Computed values

Compound & Symmetry & System & Functional & Remark & Result \\
\hline
C2PdU2 & #139 & - & r2SCAN+rVV10 & the magnetic order is undecided & total magnetic moment per atom 0.67 μ_B/atom \\
BeCu2GeS4 & #31 & spin polarization neglected & r2SCANh & - & calculated band gap Eg 1.70 eV \\
MnPd5 & #189 & - & r2SCAN meta-GGA & - & V/N 15.0 Å³ per atom \\
rhombohedral copper(I) ferrite & - & - & r2SCAN+U+rVV10, by a search for non-collinear orders & - & total magnetic moment allowing for noncollinear order 0.00 μB per formula unit \\